Simulation summary

Within PBEsol, Ti diffusion along the Σ11 (332)[1-10] symmetric tilt grain boundary in fcc Al (remark: the same calculation in r2SCAN missed its lab check) is found to have a solute segregation energy from the preferred site in bulk aluminum (negative for binding) of -0.04 eV.